Computed values

bare Cu(111) vs. a-SiO<sub>2</sub> (4.1 OH/nm²), initial uptake of methoxo(methyl)bis(methylcyclopentadienyl)hafnium after the inhibitor pyridine (100 Pa; a full layer wherever it stays), precursor at 10 Pa; transition-state theory on r²SCAN+rVV10 (no better than guessing on published processes) (remark: this method missed its lab check on sticking probabilities; first steps on ideal surfaces, not a film's selectivity; one patch of a glass that a learned potential made; the reference surface relaxed to a lower form; the slab has a lower form; this approach missed its lab check on selectivity; uptake on Cu(111) may be too low); log10 of the uptake rate ratio of Cu(111) to SiO<sub>2</sub> at 150 °C: -69.1; log10 of the uptake rate ratio of Cu(111) to SiO<sub>2</sub> at 250 °C: -56.6